DFT results

compound  symmetry  system  functional  calculated bandgap energy [eV]  measured
R-niobia  -  +1.2% uniaxial strain along [001]  PBEsol  2.3  unstrained Nb2O5 (amorphous): band gap 3.4 eV
Cd7Se3Te4  R3m  +1.2% shear strain between [1-100] and [0001]  HSE06  1.0  -